Calculated properties

## 2×1-reconstructed Si(001), otherwise H-terminated, reaction GeCl2(g) → GeCl2* (addition to dangling bonds; the Ge atom bridges the two sites) at the two atoms of one dimer (bare Si and bare Si), 2.36 nm² simulation cell
r²SCAN+rVV10 results
difference in zero-point energy between the transition state and the adsorbed state: -0.02 eV
zero-point vibrational energy (ZPVE) correction to the TS energy, relative to the separated reactants: 0.02 eV
zero-point correction to ΔE_rxn, from the separated reactants to the product: 0.05 eV